Simulation summary

According to GGA-PBEsol, Ca$_2$SnPBr$_3$ [P4/mmm, tetragonal] has a formation energy per atom of -1.41 eV atom⁻¹.